DFT (PBEsol) gives hcp Re (at 7.5 GPa) a density of states within about 0.2 eV of the Fermi level of 0.772 states/eV per atom, a Drude plasma energy (mean over directions) of 7.897 eV, a Drude plasma energy (in the basal plane) of 7.281 eV, a Drude plasma energy (along c) of 9.003 eV, a resistivity times mean free path, ρλ (mean over directions) of 5.716 10⁻¹⁶ Ω m² and a resistivity times mean free path, ρλ (in the basal plane) of 6.682 10⁻¹⁶ Ω m².
revPBE gives OsSi [Pm-3m] (remark: doubtful) a density of states within about 0.2 eV of the Fermi level of 0.157 states/eV per atom.
DFT-LDA predicts that intermetallic ScAg2 [I4/mmm] has a density of states within about 0.2 eV of the Fermi level of 0.381 states/eV per atom and a mean Fermi velocity of 5.260 10⁵ m/s.
Experimentally, V (Im-3m) has a shear modulus of 47 GPa (bcc), a Young's modulus of 128 GPa (293 K), a C11 of 228 GPa (single crystal) and a C12 of 119 GPa (bcc). r2SCAN meta-GGA predicts that body-centered cubic V has a density of states within about 0.2 eV of the Fermi level of 1.657 states/eV per atom, a mean Fermi velocity of 4.137 10⁵ m/s, a shear modulus (Hill average) of 28.88 GPa, a Young's modulus (Hill average) of 82.54 GPa, an elastic constant C11 of 278.7 GPa and an elastic constant C12 of 152.3 GPa.
r2SCAN meta-GGA predicts that intermetallic Ti2NbAl5 [P4/mmm] has a density of states within about 0.2 eV of the Fermi level of 0.442 states/eV per atom, a shear modulus (Hill average) of 85.88 GPa, a Young's modulus (Hill average) of 209.5 GPa, an elastic constant C11 of 199.5 GPa, an elastic constant C12 of 110.8 GPa and an elastic constant C13 of 68.16 GPa.
revPBE gives HfWNbC3 [P3m1] a density of states within about 0.2 eV of the Fermi level of 0.347 states/eV per atom.
DFT (PBEsol) gives LaTe (lanthanum telluride) [Fm-3m] (on the lattice of InTe) a density of states within about 0.2 eV of the Fermi level of 0.592 states/eV per atom and a mean Fermi velocity of 7.355 10⁵ m/s.
DFT (PBEsol) predicts that rock-salt HfB [Fm-3m] has a density of states within about 0.2 eV of the Fermi level of 0.532 states/eV per atom, a mean Fermi velocity of 6.950 10⁵ m/s, a Drude plasma energy (mean over directions) of 7.168 eV and a resistivity times mean free path, ρλ (mean over directions) of 6.919 10⁻¹⁶ Ω m².